Calculated properties

Task: estimate the rev-vdW-DF2 result for the band of the Mo-N stretch of N bonded to two C and two Mo (mixed with the skeletal bend at N bonded to two C and two Mo; one mode per cell) at the reacting site after the step NMe2* → MeN=CH2* + H* (earlier: NMe2 is adsorbed alone) on bare Mo(110) (1.1 nm² cell) (remark: not checked against measurements; the product may have lower forms).
Answer: absolute IR intensity A per cell (E-field perpendicular to the surface) 0.1 km/mol